Simulation summary

monoclinic HfO2, Ru-on-Hf substitution, lowest-energy configuration for each charge state | DD-r²SCAN (remark: not checked against measurements) | relaxation volume ΔV_rel of the +1 charge state, Fermi energy at the valence band edge -3.0 Å³ | relaxation volume at charge +1, Fermi level at the bottom of the conduction band -1.7 Å³
process e⁻ + AlH(OH)2 → AlH(OH)⁻ + OH (DEA, gas phase) | r²SCAN-D4//ωB97X-D3(BJ) (remark: not checked against measurements) | thermodynamic energy threshold E_thr at 0 K 4.44 eV
layered Ruddlesden-Popper perovskite Sr5Ti4O13, (001) film at -1% biaxial strain, space group Ccce, the ideal Ruddlesden-Popper cell's axes a ≤ b | DFT-LDA (remark: the same calculation in PBEsol on the r2SCAN+rVV10 structure missed its lab check) | optical dielectric constant ε_opt (E ∥ a) 5.91 | ε∞ along b 5.91 | optical-frequency dielectric constant for E ∥ c 5.66
bare W(110), reaction [C4H10O3P]H* + Mo(NtBu)2(NMe2)2 → [C4H10O3P]Mo(NtBu)2(NMe2)* + HNMe2 (Mo(NtBu)2(NMe2)2 = bis(tert-butylimido)bis(dimethylamido)molybdenum) at a full inhibitor layer of butylphosphonic acid (bound by BuPO3H2 → PC4H10O3* + ½ H2; 5.4 per nm²), 1.48 nm² cell, gas at 10 Pa | transition-state theory on r²SCAN+rVV10 (remark: not checked against measurements; from a constrained structure, not a true saddle; with estimated vibrations) | Arrhenius activation energy for reaction from the adsorbed state (250 °C) 5.31 eV | base-10 logarithm of the Arrhenius A factor for reaction from the adsorbed precursor state in s⁻¹ at 250 °C 9.3 | lg(k/s⁻¹) for the reaction starting from the adsorbed state, 250 °C -41.9 | log10 of the reaction probability at 250 °C -55.7
SiCl4 on the Si(100)-(2×1):Cl surface, one Cl on every dimer atom, associative (non-dissociative) adsorption at 0.85 nm⁻² | CCSD(T)-corrected RPA+rSE//r²SCAN+rVV10 (remark: not checked against measurements) | adsorption energy, defined as E(adsorbate/surface) − E(surface) − E(free adsorbate) -0.28 eV
gaseous GeCl3(dmae), name: trichloro(2-dimethylaminoethoxy)germane | ωB97M-V without VV10//ωB97X-D3(BJ) | μ_tot 7.17 D
Rh_5/α-cristobalite SiO2(101), F coverage 4.9 per nm², before reaction with the surface | DFT (PBEsol) (remark: the same calculation in r2SCAN+rVV10 missed its lab check; rests on an intact structure that is metastable against reacting with the surface) | energy of the heaped or upright form less the flat-lying form -1.86 eV
freestanding (101)-oriented Hf0.5Zr0.5O2 thin film 6 cation layers thick, cut from the ferroelectric orthorhombic Pca2_1 phase, spontaneous polarization along c, Hf/Zr/Hf/Zr plane sequence, 3 H2O/37 Å² adsorbed on each face, 1 H⁺/37 Å² shifted from the + face to the − face | r²SCAN+rVV10 (remark: not checked against measurements) | E_surf (mean of both faces, relative to the crystal and free H2O at 0 K) -0.10 J m-2 | relative energy ΔE taking the bulk m-phase (P21/c) and isolated H2O at 0 K as zero 0.1 meV per cation | energy of the uncleaved crystal above the bulk monoclinic phase (space group P21/c) 38.7 meV per cation | reaction energy per cell of the bare film taking up H2O (negative when exothermic) -10.315 eV
non-crystalline In–Ga–Zn oxide with [In]:[Ga]:[Zn] = 2:1:1, Zn atom (bonded to 4 O; 2.56 Å from the defect) at interstitial H (charge +1; as a hydroxyl; nearest metals Ga at 2.5 Å, Zn at 2.6 Å, In at 2.7 Å, Zn at 2.8 Å and In at 3.0 Å) | LAK on r²SCAN geometries (remark: such values missed their lab check; a learned potential made the glass; includes a lasting rearrangement of the glass) | ⁶⁷Zn NMR quadrupolar coupling parameter C_Q 32.1 MHz
amorphous TiO2 with 4.1 OH per nm², reaction O-[C4H12NSi]* + MoCl5 → O-MoCl4* + [C4H12NSi]Cl* at a full inhibitor layer of bis(dimethylamino)dimethylsilane (bound by SiMe2(NMe2)2 + H* → SiC4H12N* + C2H7N; 2.0 per nm²), less one molecule per cell,, 1.46 nm² cell, gas at 10 Pa | transition-state theory on r²SCAN+rVV10 (remark: not checked against measurements; an unconfirmed saddle; one patch of a glass that a learned potential made; with estimated vibrations) | base-10 logarithm of the Arrhenius A factor for reaction from the adsorbed precursor state in s⁻¹ at 400 °C 13.2 | lg(k/s⁻¹) for the reaction starting from the adsorbed state, 400 °C 0.3
C [Fd-3m], substitutional Fe impurity, total magnetic moment 0 μB for q = 0 and 1 μB for q = -1 | HISS | mass-weighted structural difference ΔQ = (Σ mi ΔR_i²)^½ between charge states 0 and -1 0.95 amu^½ Å | maximum displacement of any atom between the q = 0 and q = -1 geometries 0.10 Å
AsGaIn≡As• centre near the interface of Al2O3 on As-terminated In0.5Ga0.5As(001), 1.3 Å into the In0.5Ga0.5As from interface 1, the upper As-terminated (001) face of In0.5Ga0.5As against Al2O3, total charge 0, reaction: As-H + HF → As-F + H2 | RPBE (remark: one path at one site in one model; an end point may not be fully relaxed; the path dips below its start; not checked against measurements) | E_rel of the initial state (ref. charge-neutral passivated site alone and free HF) 0.44 eV
polar orthorhombic (Pca21) HfO2 with Ta on 3.12% of the cation sites and N on 1.56% of the anion sites, no applied stress, one SQS realization with cell contents Hf31TaO63N | r²SCAN+rVV10 (remark: not checked against measurements) | a-axis lattice constant 5.230 Å | lattice constant b 5.013 Å | c 5.043 Å
Zr at the Cu(111)/β-Si3N4(0001) coincidence interface, most compressed Cu site, solute density 1/0.50 nm⁻², coincidence cell 9:1, twist 0°, ε(Si3N4) = -0.3%, -0.3% | r2SCAN meta-GGA (remark: not checked against measurements; an idealized interface, with no sites tried inside the Si3N4) | energy of the segregated solute minus that of the solute on a substitutional site in bulk Cu 0.35 eV
gas-phase ion-pair formation e⁻ + AlCpCl2 → AlCl2⁻ + Cp⁺ + e⁻ | ωB97M-V//ωB97X-D3(BJ) (remark: not checked against measurements) | thermodynamic energy threshold E_thr at 0 K 9.41 eV
short-circuited W(110)/Hf0.5Zr0.5O2(001)/W(110) capacitor with a polar Pca2_1 film, 8 cation planes thick, ordered alloy, bcc W strained to fit the film, abrupt single-domain model, polarization counted from cubic fluorite, with 1/2 O removed for each outermost cation at its top interface | RPBE on r²SCAN+rVV10 geometries (remark: not checked against measurements; such voltages were far off in lab checks, mostly with the wrong sign) | built-in potential difference at zero D field (electron SBH, top minus bottom) -0.36 V
interstitial H in amorphous In-Ga-Zn oxide (In:Ga:Zn = 2:3:1), mean over sites | HSE06 hybrid DFT (remark: a learned potential made the glass; probably too shallow; leaves out levels buried in the valence band, so may be too shallow) | EKS(H, occupied) − EC at charge state -1 -2.19 eV
a single Cu adatom on Cu(111) with Mo in a quarter of its top layer | DFT (PBEsol) (remark: not checked against measurements; the added element's arrangement is assumed) | hopping diffusion barrier E_hop along the lowest-barrier direction 0.210 eV | E_exch, barrier for swapping with a top-layer atom 0.584 eV
clean TiN(100), reaction Ru(tmm)(CO)3 → Ru(tmm)(CO)2* + CO* (Ru(tmm)(CO)3 = tricarbonyl(trimethylenemethane)ruthenium) at a full inhibitor layer of butyltrihydroxysilane (bound by Si(nBu)(OH)3 → SiC4H11O3* + ½ H2; 5.6 per nm²), less one molecule per cell,, 1.78 nm² slab cell, gas phase at 10 Pa | transition-state theory on r²SCAN+rVV10 (remark: not checked against measurements; from a constrained structure, not a true saddle; with estimated vibrations) | base-10 logarithm of the Arrhenius A factor for reaction from the adsorbed precursor state in s⁻¹ at 250 °C 11.3 | lg(k/s⁻¹) for the reaction starting from the adsorbed state, 250 °C -54.3
gaseous BiMe2(OEt) | PBE0-D3(BJ) | molecular dipole 1.97 D | HOMO energy, E_HOMO -7.01 eV | calculated energy difference between the LUMO and the HOMO 6.38 eV | zero-point vibrational correction 370.1 kJ/mol | standard absolute molar entropy, 298 K 432 J/(mol K) | ω of the strongest IR band (harmonic) 1140 1/cm
Ti3AlC2 MAX phase, r2SCAN-relaxed structure | r²SCAN + Boltzmann transport with a constant mean free path (remark: not checked against measurements) | three-axis-averaged transverse orbital Δρ/ρ(0) at Bℓ = 100 T nm (ℓ the mean free path) 2.9 % | three-axis-averaged transverse orbital Δρ/ρ(0) at Bℓ = 1000 T nm (ℓ the mean free path) 59 % | orbital LMR at B × MFP = 100 T nm (mean of three axes) 1.2 % | orbital LMR at B × MFP = 1000 T nm (mean of three axes) 15 %
low-density amorphous InGaZnO4 (5.53 g/cm³), O atom (neighbours Ga at 1.83 Å (which has 4 O), In at 2.19 Å (6 O), In at 2.21 Å (6 O)), defect-free quenched model 3 in its rearranged, lower-energy state, convolved with a 1 eV broadening function, energy axis calibrated on the observed ZnO peak | r²SCAN with half a core hole (remark: not checked against measurements; a learned potential made the glass) | maximum cross-section σ_max of the 1st of 2 O K-edge absorption peaks 1.15 Mb | O K-edge XAS intensity at the top of peak 2 of 2 (as a cross section) 0.96 Mb
La-doped wurtzite Al0.67Sc0.33N with La on 8.33% of cation sites, (0001)-oriented film at -1% epitaxial strain, biaxial, one Al28Sc16La4N48 special quasirandom structure, uniform switching through the hexagonal layered (h-BN-type) phase | r²SCAN+rVV10 (remark: not checked against measurements) | energy barrier for polarization reversal 368.4 meV per formula unit | energy difference between the reversed and initial states at fixed dopant positions 11.8 meV per formula unit | switched charge density along c divided by two (Ps) 110.3 μC cm⁻²
polar orthorhombic (Pca21) ZrO2 with Bi on 12.5% of the cation sites and compensating vacancies on 3.12% of the O sites, stress-free, one quasi-random Zr28Bi4O62 cell, uniform polarization reversal through the tetragonal structure | HSE06 on r²SCAN+rVV10 geometries (remark: not checked against measurements; the tetragonal structure is distorted; the reversed state isn't stable) | kinetic barrier to reach the tetragonal polymorph 20.0 meV per formula unit
I adlayer on the Si-terminated C54 TiSi2(111) surface, periodic surface cell of 1.36 square nanometres | r²SCAN+rVV10//rev-vdW-DF2 (remark: not checked against measurements; the surface itself rearranges) | adsorbate formation energy averaged over the layer, 6.6 nm⁻², with the chemical potential set by I2(g) -1.26 eV | adsorbate formation energy averaged over the layer, 7.3 nm⁻², with the chemical potential set by I2(g) -1.18 eV
non-crystalline In–Ga–Zn oxide with [In]:[Ga]:[Zn] = 3:1:1, O atom (bonded to 1 In, 1 Ga and 2 Zn; 2.77 Å from the defect) at an O vacancy holding one H (charge -1; as H on metal; the missing O was bonded to 2 In and 1 Zn; nearest metals Ga at 1.1 Å, Zn at 1.8 Å, Zn at 2.0 Å, In at 3.3 Å and Zn at 3.4 Å) | r2SCAN meta-GGA (remark: such values missed their lab check; a learned potential made the glass; it may ionize in a larger cell; metals trap two of the electrons, and in HSE06 such forms are almost never as stable as charge +1) | NQCC C_Q for ¹⁷O 3.30 MHz | EFG asymmetry parameter η 0.89
aqueous Si-O scission with F⁻ as the etching species (Si(OH)3-OSi(OH)3 cluster for SiO2), 1 further explicit water, etchant at 1 mol/L, associative path | PBE0-D3(BJ)/SMD//B3LYP-D4 (remark: this method missed its lab check; with so few waters the separated reactants lie too high, so the etchant seems too reactive) | Gibbs free energy barrier at 25 °C (largest rise from the reactants or any preceding minimum) 52.8 kJ/mol | decadic logarithm of the Eyring–Polanyi rate per bond in s⁻¹ at 25 °C with etchant at 1 mol dm⁻³ 3.6
WC-type TaN, Sb-on-Ta substitution | r2SCAN meta-GGA (remark: not checked against measurements) | relaxation volume ΔV_rel 4.7 Å³ | strain derivative of the formation energy under tensile biaxial strain in the (001) plane -75 meV/% | strain derivative of the defect formation energy under uniaxial tension along [100] -27 meV/%
electron-impact fragmentation of Rh(OAc)2 gas into the positive ion Rh(OAc)⁺ and the negative ion OAc⁻ | ωB97M-V//ωB97X-D3(BJ) (remark: not checked against measurements) | thermodynamic energy threshold E_thr at 0 K 8.71 eV
C substituting for Se in free-standing monolayer 1T-HfSe2 | rev-vdW-DF2 (remark: depends on the cell's size; a carrier spreads over the cell; such values missed their lab check) | charge-state transition level (0/-2) referenced to the VBM 0.34 eV | charge-state transition level (0/-2) under the CBM 0.23 eV | (0/-2) charge transition level relative to the vacuum level -5.35 eV
wurtzite AlN alloyed with Ca and Ti at 8.33% and 8.33% of the cation sites, respectively, no applied stress, one SQS realization with cell contents Al40Ca4Ti4N48, uniformly poled (one domain) | r²SCAN+rVV10 (remark: not checked against measurements) | e33 1.67 C/m2 | e31 -0.55 C/m2 | e15 -0.32 C/m2 | piezoelectric modulus e31,f of a laterally clamped film -1.21 C/m2
gaseous [GaBr3]2, name: gallium tribromide dimer | ωB97M-V//ωB97X-D3(BJ) | E(cation, optimized) − E(cation, neutral geometry) -1.19 eV | change in anion energy upon optimization from the neutral structure (anion rearranges) -1.48 eV